Calculated properties

compound  space group  functional  remark  alloy formation enthalpy from the R3m parent compounds HgAsP and HgSbP [meV per atom]
As₂Hg₃P₃Sb  Cm, No. 8  vdW-DF3-opt2  doubtful: it includes the strain energy of another functional's geometry  2.791